Simulation summary

Formula; Symmetry; Method; Result
ScPtCu4; F-43m; r2SCAN; "imaginary part of the interband dielectric function at 3 eV 13; imaginary part of the interband dielectric function at 5 eV 8.0"
TaRhIrAl; I-4m2; r2SCAN; "imaginary part of the interband dielectric function at 0.5 eV 34; imaginary part of the interband dielectric function at 0.75 eV 24; imaginary part of the interband dielectric function at 1 eV 24; imaginary part of the interband dielectric function at 1.25 eV 25; imaginary part of the interband dielectric function at 1.5 eV 22; imaginary part of the interband dielectric function at 2 eV 19"
LaPdGaAl2; Imm2; r2SCAN; "imaginary part of the interband dielectric function at 3 eV 13; imaginary part of the interband dielectric function at 5 eV 8.6"
AgSn4Se8; R-3m; r2SCAN+rVV10; "imaginary part of the interband dielectric function at 3 eV 6.1; imaginary part of the interband dielectric function at 5 eV 12"